{"compound": "amorphous indium zinc oxide with an atomic In:Zn ratio of 1:2", "system": "O atom (bonded to 2 In and 2 Zn; 3.72 Å from the defect) at an O vacancy holding one H (charge +1; as H on metal; the missing O was bonded to 5 Zn; nearest metals Zn at 1.9 Å, Zn at 2.0 Å, Zn at 2.1 Å, Zn at 2.4 Å and Zn at 2.5 Å)", "method": "r²SCAN", "remark": "not checked against measurements; a learned potential made the glass; without the cell's charged background, about 0.2 eV higher per unit of positive charge; with the core hole its sign may differ", "O 1s XPS binding energy shift (initial-state approximation) referenced to the mean of all O sites in the defect-free film [eV]": -0.47, "initial-state contribution to the O 1s binding energy shift, referenced to the same atom with no defect present [eV]": -0.13}
{"compound": "amorphous In-Ga-Zn oxide (In:Ga:Zn = 1:4:1)", "system": "O atom (bonded to 3 Ga; 3.70 Å from the defect) at interstitial H (charge -1; as H on metal; nearest metals Ga at 1.7 Å, Zn at 1.9 Å, Ga at 2.5 Å, Ga at 2.6 Å and Ga at 3.2 Å)", "method": "r²SCAN", "remark": "not checked against measurements; a learned potential made the glass; usually not the lowest form at this charge; without the cell's charged background, about 0.2 eV higher per unit of positive charge; with the core hole its sign may differ", "O 1s XPS binding energy shift (initial-state approximation) referenced to the mean of all O sites in the defect-free film [eV]": 0.35, "initial-state contribution to the O 1s binding energy shift, referenced to the same atom with no defect present [eV]": -0.07}
{"compound": "amorphous mixed oxide of indium, gallium and zinc in the atomic proportions 1:1:2", "system": "O atom (bonded to 1 Ga and 3 Zn; to 3 Zn without the defect; 3.56 Å from the defect) at interstitial H (charge +1; as a hydroxyl; nearest metals Ga at 2.5 Å, In at 2.7 Å, Zn at 2.7 Å, Zn at 2.7 Å and Zn at 2.9 Å)", "method": "r²SCAN", "remark": "not checked against measurements; a learned potential made the glass; without the cell's charged background, about 0.2 eV higher per unit of positive charge; with the core hole its sign may differ", "O 1s XPS binding energy shift (initial-state approximation) referenced to the mean of all O sites in the defect-free film [eV]": 0.36, "initial-state contribution to the O 1s binding energy shift, referenced to the same atom with no defect present [eV]": 1.09}
{"compound": "Ga2O3 (amorphous)", "system": "O atom (bonded to 3 Ga; 2.65 Å from the defect) at an O vacancy with one H 2.6 Å away (charge -1; as H on metal; the missing O was bonded to 4 Ga; the metals nearest to the vacant site are Ga at 1.5 Å, Ga at 1.8 Å, Ga at 2.3 Å, Ga at 2.3 Å and Ga at 3.3 Å)", "method": "r²SCAN", "remark": "not checked against measurements; a learned potential made the glass; metals trap two of the electrons; without the cell's charged background, about 0.2 eV higher per unit of positive charge; with the core hole its sign may differ", "O 1s XPS binding energy shift (initial-state approximation) referenced to the mean of all O sites in the defect-free film [eV]": -0.60, "initial-state contribution to the O 1s binding energy shift, referenced to the same atom with no defect present [eV]": -0.33}
{"compound": "amorphous mixed oxide of indium, gallium and zinc in the atomic proportions 10:1:1", "system": "O atom (bonded to 3 In and 1 Zn; 3.33 Å from the defect) at an O vacancy holding two H (charge +2; as one H on metal and a hydroxyl; the missing O was bonded to 3 In and 1 Ga; nearest metals Ga at 1.8 Å, In at 2.2 Å, In at 2.5 Å, In at 2.8 Å and In at 3.6 Å)", "method": "r²SCAN", "remark": "not checked against measurements; a learned potential made the glass; includes a lasting rearrangement of the glass; without the cell's charged background, about 0.2 eV higher per unit of positive charge; with the core hole its sign may differ", "O 1s XPS binding energy shift (initial-state approximation) referenced to the mean of all O sites in the defect-free film [eV]": 0.08, "initial-state contribution to the O 1s binding energy shift, referenced to the same atom with no defect present [eV]": -0.18}
{"compound": "amorphous gallium zinc oxide with an atomic Ga:Zn ratio of 1:5", "system": "O atom (bonded to 1 Ga and 3 Zn; 3.12 Å from the defect) at an O vacancy holding one H (charge +1; as H on metal; the missing O was bonded to 1 Ga and 3 Zn; nearest metals Zn at 1.7 Å, Zn at 2.1 Å, Zn at 2.2 Å, Ga at 3.0 Å and Zn at 3.4 Å)", "method": "r²SCAN", "remark": "not checked against measurements; a learned potential made the glass; without the cell's charged background, about 0.2 eV higher per unit of positive charge; with the core hole its sign may differ", "O 1s XPS binding energy shift (initial-state approximation) referenced to the mean of all O sites in the defect-free film [eV]": 0.61, "initial-state contribution to the O 1s binding energy shift, referenced to the same atom with no defect present [eV]": 0.00}
{"compound": "amorphous mixed oxide of indium, gallium and zinc in the atomic proportions 1:3:6", "system": "O atom (bonded to 1 Ga and 2 Zn; 3.39 Å from the defect) at interstitial H (charge -1; as H on metal; nearest metals Zn at 1.6 Å, Zn at 1.7 Å, Zn at 2.8 Å, Zn at 2.8 Å and Ga at 2.9 Å)", "method": "r²SCAN", "remark": "not checked against measurements; a learned potential made the glass; usually not the lowest form at this charge; includes a lasting rearrangement of the glass; without the cell's charged background, about 0.2 eV higher per unit of positive charge; with the core hole its sign may differ", "O 1s XPS binding energy shift (initial-state approximation) referenced to the mean of all O sites in the defect-free film [eV]": 0.00, "initial-state contribution to the O 1s binding energy shift, referenced to the same atom with no defect present [eV]": 0.25}
{"compound": "amorphous indium zinc oxide with an atomic In:Zn ratio of 2:1", "system": "O atom (bonded to 2 In and 2 Zn; 2.47 Å from the defect) at interstitial H (charge -1; as H on metal; nearest metals In at 1.8 Å, Zn at 2.2 Å, Zn at 2.5 Å, In at 2.7 Å and In at 3.0 Å)", "method": "r²SCAN", "remark": "not checked against measurements; a learned potential made the glass; usually not the lowest form at this charge; includes a lasting rearrangement of the glass; without the cell's charged background, about 0.2 eV higher per unit of positive charge; with the core hole its sign may differ", "O 1s XPS binding energy shift (initial-state approximation) referenced to the mean of all O sites in the defect-free film [eV]": -0.30, "initial-state contribution to the O 1s binding energy shift, referenced to the same atom with no defect present [eV]": -0.22}